{"compound": "Al7N8Sc", "space_group": "Cm", "method": "DFT-r2SCAN", "second-order elastic constant C46 [GPa]": 3.3}
{"compound": "GaSr", "space_group": "Cmcm", "method": "DFT-r2SCAN", "volume per atom [Å³/atom]": 31}
{"compound": "Zr2TaAu", "space_group": "Pmmm", "method": "DFT-r2SCAN", "average Bader volume per Zr atom [Å^3]": 15.7, "average Bader volume per Ta atom [Å^3]": 23.6, "average Bader volume per Au atom [Å^3]": 25.3}
{"compound": "CaCs2InSb2", "space_group": "Ibam", "method": "r2SCAN+rVV10", "interband ε2 at 0.5 eV": 0.17, "interband ε2 at 0.75 eV": 0.45, "interband ε2 at 1 eV": 3.9, "interband ε2 at 1.25 eV": 9.0, "interband ε2 at 1.5 eV": 4.3, "interband ε2 at 2 eV": 7.7}
{"compound": "MoO6PaSr", "space_group": "P-31c", "method": "DFT-r2SCAN", "heat of formation [eV atom⁻¹]": -3.0}
{"compound": "C8H12CdN6S4", "space_group": "P21/c", "method": "r2SCAN+rVV10", "n-type DOS effective mass [mₑ]": 7.3, "effective conduction band density of states (300 K) [cm⁻³]": 4.9e+20, "splitting between the lowest and second-lowest conduction bands [eV]": 0.00, "hole mass [mₑ]": 16, "m*_DOS,h [mₑ]": 16, "valence-band effective DOS at 300 K [cm⁻³]": 1.6e+21}
{"compound": "Al3Co4Sc", "space_group": "P4/mmm", "method": "DFT-r2SCAN", "average Bader volume per Sc atom [Å^3]": 9.2, "average Bader volume per Co atom [Å^3]": 17.6, "average Bader volume per Al atom [Å^3]": 6.3}
{"compound": "ClCs6Dy21S34", "space_group": "C2/m", "method": "r2SCAN+rVV10 shifted to the HSE06 gap", "real part of the refractive index at 589 nm with the electric field 6° off the a axis": 2.39, "real part of the refractive index for E ∥ b at 589 nm": 2.39, "RI at 589 nm (close to the ab-plane normal)": 2.40}